Simulation summary

an O vacancy near the interface of amorphous HfO2 on amorphous In3GaZn2O8 (0.1 Å into the amorphous HfO2 from interface 1) was studied in TASK (remark: one site in one model; one charge is only metastable; the defect moves or rebonds away from this site; a lower structure may be missing; the same calculation in HSE06 missed its lab check), where its (+2/0) charge transition level above the VBM of amorphous In₃GaZn₂O₈ equals 2.11 eV.